Simulation summary

HISS predicts that a (001)-oriented surface of F2O4Pb2Se (C2/c) (8.3 Å thick layer) has a conduction band minimum below the vacuum level of 1.81 eV.